At the r²SCAN level, complex of one oxygen vacancy and 2 hydrogen atoms near the a-Al2O3/a-InGa3Zn2O8 interface (a-Al2O3 side of interface 1, d = 1.2 Å) (remark: one site in one model; a nearby site is lower; a lower state of another sort isn't counted; includes a wider rearrangement of the stack; a lower structure may be missing; the passivant doesn't stay bonded at the defect; its depth differs with its charge; not checked against measurements) shows a binding energy (positive if bound) relative to 2 separate atoms of interstitial H 4.1 Å into the amorphous Al2O3 (Fermi level at the VBM of amorphous InGa3Zn2O8) of -0.13 eV and a binding energy (positive if bound) relative to 2 separate atoms of interstitial H 4.1 Å into the amorphous Al2O3 (Fermi level at mid-gap of amorphous InGa3Zn2O8) of -0.13 eV.